First-principles data

Co3NiSe8 (space group C2/m, #12) by rVV10 => E_f -0.27 eV per atom
Hf2Ni2GaBi (space group I-42d, #122) by r2SCAN-L (remark: doubtful: it includes the strain energy of another functional's geometry) => E_f -0.49 eV per atom